First-principles data

1. clean Si(100)-p(2×2) buckled-dimer surface after addition of 10.2 Br atoms per nm², recoil ejection of Br from the surface, kick along the outward normal to the Br atom, which has 1 Br-Si bond to the surface and is outermost, 1.18 nm² cell at 0 K: r2SCAN+rVV10 on r2SCAN geometries (remark: the same calculation in r2SCAN missed its lab check on differences between elements' cohesive energies) unrelaxed removal energy of neutral Br (all atoms fixed) 3.68 eV